D019 Ni₃In, under uniaxial strain of -1.6% in the [0001] direction / r²SCAN / average lateral strain: 0.505 %
2H beta-CuCNS, under uniaxial strain of -0.8% in the [11̄00] direction / GGA-PBEsol / average lateral strain: 0.246 %
δ-Pd₂Al₃, under uniaxial strain of +1% in the [11̄00] direction / r²SCAN / average lateral strain: -0.271 %
ordered MgSn₀.₅Si₀.₅N₂ (space group I4̄), under uniaxial strain of -2% in the [001] direction / GGA-PBEsol / average lateral strain: 0.808 %
Hf2InC MAX phase (space group P63/mmc), -2% uniaxial strain along [1-100] / r²SCAN / average lateral strain: 0.410 %
MAX-phase Ti₂GaN, under uniaxial strain of +2.25% in the [0001] direction / r²SCAN / average lateral strain: -0.532 %
ordered Mg₀.₅Zn₀.₅Ge₀.₅Si₀.₅As₂ (space group I4̄), under uniaxial strain of -1.2% in the [110] direction / HSE / average lateral strain: 0.328 %
VZnGa₂ (space group I4̄m2), under uniaxial strain of +1.2% in the [001] direction / r²SCAN / average lateral strain: -0.183 %
Ti₅Al₁₁ (space group P4mm), under uniaxial strain of +3.6% in the [110] direction / r²SCAN / average lateral strain: -0.662 %
Mg₂Ag₃Cd₃ (space group P6̄m2), under uniaxial strain of -1.6% in the [11̄00] direction / r²SCAN / average lateral strain: 0.482 %
C40 CrSi2 (space group P6222), +1% uniaxial strain along [0001] / r²SCAN / average lateral strain: -0.213 %
AlB2-type ZrB₂, under uniaxial strain of -2% in the [0001] direction / r²SCAN / average lateral strain: 0.400 %
Mg₂NiAl (space group P6₃/mmc), under uniaxial strain of +0.75% in the [11̄00] direction / r²SCAN / average lateral strain: -0.248 %
Ti₄ZnRh (space group P4/nmm), under uniaxial strain of +0.75% in the [110] direction / r²SCAN / average lateral strain: -0.256 %
ilmenite CdSnO₃, under uniaxial strain of +1.2% in the [11̄00] direction / HSE / average lateral strain: -0.424 %
delafossite CuAlO₂ (space group R3̄m), under uniaxial strain of -1% in the [0001] direction / HSE / average lateral strain: 0.233 %
IrIn₂ (space group Fddd), under uniaxial strain of -2.25% in the [100] direction / r²SCAN / average lateral strain: 0.783 %
Cd3Hg2SSe4 (space group R3m), +1% uniaxial strain along [0001] / r²SCAN / average lateral strain: -0.314 %
Pt₃Ni (space group P4/mmm), under uniaxial strain of -0.8% in the [001] direction / GGA-PBEsol / average lateral strain: 0.298 %
TaS2 (space group R-3m), -2% uniaxial strain along [0001] / r2SCAN+D3(BJ) / average lateral strain: 0.138 %
LiNbO3-type MgTiO₃ (space group R3c), under uniaxial strain of +0.75% in the [11̄00] direction / HSE / average lateral strain: -0.211 %
AlB2-type CrB2 (space group P6/mmm), +1% uniaxial strain along [0001] / GGA-PBEsol / average lateral strain: -0.187 %
Cd2Zn3S3Se2 (space group R3m), +0.8% uniaxial strain along [0001] / GGA-PBEsol / average lateral strain: -0.235 %
SrCaTe4 (space group P4/nbm), +0.8% uniaxial strain along [110] / HSE / average lateral strain: -0.120 %